Calculated properties

- a-InGaZnO₄ (low density, 4.75 g/cc), O atom (neighbours Ga at 1.85 Å (which has 4 O), Ga at 1.91 Å (4 O), In at 2.32 Å (6 O); 3.11 Å from the defect) at an O vacancy with one H 4.1 Å away (charge 0; as H on metal; the missing O was bonded to 1 In and 2 Ga; the metals nearest to the vacant site are In at 1.7 Å, Ga at 2.3 Å, Zn at 2.3 Å, Zn at 3.8 Å and Ga at 3.8 Å): LAK on r2SCAN geometries (remark: not checked against measurements; a learned potential made the glass; this form is never the stable one in HSE06) ¹⁷O isotropic hyperfine coupling constant -75.9 MHz, principal ¹⁷O hyperfine coupling constant of smallest magnitude -65.1 MHz, principal value of A(¹⁷O) with the second-largest magnitude -65.8 MHz, largest-magnitude principal component of the oxygen-17 hyperfine interaction -96.8 MHz
- amorphous gallium-zinc oxide (2:1 Ga:Zn), O atom (neighbours Ga at 1.86 Å (which has 5 O), Ga at 1.87 Å (4 O), Ga at 1.88 Å (3 O); 2.85 Å from the defect) at an O vacancy (charge +1; the missing O was bonded to 3 Ga; nearest metals Ga at 1.6 Å, Ga at 2.1 Å, Ga at 2.2 Å, Ga at 3.1 Å and Zn at 3.3 Å): r2SCAN (remark: not checked against measurements; a learned potential made the glass; this form is never the stable one in HSE06) ¹⁷O isotropic hyperfine coupling constant -52.4 MHz, principal ¹⁷O hyperfine coupling constant of smallest magnitude -41.2 MHz, principal value of A(¹⁷O) with the second-largest magnitude -41.5 MHz, largest-magnitude principal component of the oxygen-17 hyperfine interaction -74.5 MHz
- amorphous In-Ga-Zn oxide (In:Ga:Zn = 5:1:6), O atom (neighbours Zn at 1.96 Å (which has 4 O), Zn at 2.13 Å (4 O), In at 2.17 Å (5 O), In at 2.30 Å (4 O); 2.91 Å from the defect) at an O vacancy with one H 2.4 Å away (charge 0; as H on metal; the missing O was bonded to 2 In and 2 Zn; the metals nearest to the vacant site are In at 1.8 Å, In at 2.0 Å, In at 2.5 Å, Zn at 2.5 Å and Zn at 2.8 Å): LAK on r2SCAN geometries (remark: not checked against measurements; a learned potential made the glass; it may ionize in a larger cell; this form is never the stable one in HSE06) ¹⁷O isotropic hyperfine coupling constant -61.3 MHz, principal ¹⁷O hyperfine coupling constant of smallest magnitude -51.8 MHz, principal value of A(¹⁷O) with the second-largest magnitude -52.2 MHz, largest-magnitude principal component of the oxygen-17 hyperfine interaction -79.9 MHz
- amorphous gallium-zinc oxide (5:1 Ga:Zn), O atom (neighbours Ga at 1.78 Å (which has 4 O), Ga at 1.82 Å (4 O); 2.51 Å from the defect) at an O vacancy with two H 3.8 and 4.0 Å away (charge +1; as unbonded H and H on metal; the missing O was bonded to 3 Ga; the metals nearest to the vacant site are Ga at 1.7 Å, Ga at 2.1 Å, Ga at 2.5 Å, Ga at 3.0 Å and Ga at 3.4 Å): HSE06 on r2SCAN geometries (remark: a learned potential made the glass; this form is never the stable one in HSE06) ¹⁷O isotropic hyperfine coupling constant -8.2 MHz, principal ¹⁷O hyperfine coupling constant of smallest magnitude 4.1 MHz, principal value of A(¹⁷O) with the second-largest magnitude 4.6 MHz, largest-magnitude principal component of the oxygen-17 hyperfine interaction -33.2 MHz